ordered Si0.5Ge0.5 in R3m by PBEsol -> volume 21.2 Å³/atom
TiTaRe2 in Pmmm by PET-OMAD-S (machine-learned potential) -> volume 15.3 Å³/atom
Sc3InAlN5 in Cm, +1.2% biaxial strain in the (100) plane by SevenNet-l3i5+D3(BJ) (machine-learned potential) -> volume 11.2 Å³/atom
ordered Mg0.375Zn0.625O in Pm by rigid-ion Morse (force field) -> volume 11.8 Å³/atom